DFT results

compound & system & functional & remark & sum of the two in-plane components of the infrared intensity per cell [km/mol] \\
\hline
low-cristobalite SiO$_2$(101) (single-silanol coverage: 4.9 nm⁻²) & band of the bend of OH bonded to Si (mixed with the Si-O stretch of OH bonded to Si; motion of the slab's own bonds; the 3rd highest in wavenumber of 3 such; 2 modes per cell) at the reacting site before the step Hf-O-H* + HfCl4 → Hf-O-HfCl3* + HCl (earlier: HfCl4 binds at O-H and loses Cl as HCl, then H2O replaces the grafted group's Cl with OH, releasing HCl (three times)), 1.6 nm² per periodic cell & GGA-PBEsol & not checked against measurements; rough, from few k-points & 150 \\